According to HSE06, Mg on Ga's site next to O on As's site in zinc-blende GaAs (space group F-43m) (in its lowest form at each charge) (remark: a charge isn't stable at this strain) has an E_f(strained) − E_f(unstrained) for q = -1 at EF = E_VBM, hydrostatic ΔV/V0 = +1.5% of 81 meV and a change in defect formation energy at +2% biaxial strain in the (001) plane, most favorable orientation, charge state -1, Fermi level at the VBM of -86 meV.